Task: estimate the r²SCAN on r²SCAN+rVV10 geometries result for a C atom (bonded to H, 2 C and Mg; one of 3 alike) of intact adsorbed MgCp2 on HfO₂(1̄11) (monoclinic, clean surface) (areal coverage of 0.76 per square nanometer) (remark: partly dissociated, with a bond stretched by over 18%).
Answer: C Bader charge (ground state) -0.25 e, QTAIM charge of C in the presence of the core hole, including the hole's charge -1.32 e, Bader electrons gained by the adsorbate upon core-hole creation (overestimates the charge transfer) 0.20 and range of initial-state C 1s core-level shifts among like atoms (max − min) 0.07 eV